Calculations on monolayer WSe2 on Sb(0001) with r2SCAN+rVV10 with HSE06 band edges (remark: this method failed a lab check: a barrier's change between two contacts, against spectra) yield an n-type barrier height of 0.627 eV and a p-type barrier height of 1.122 eV.

With r2SCAN+rVV10 with HSE06 band edges, we obtain for the PtS2 monolayer/NbS2 interface (remark: this method failed a lab check: a barrier's change between two contacts, against spectra) an n-type barrier height of 1.749 eV and a p-type barrier height of 0.901 eV.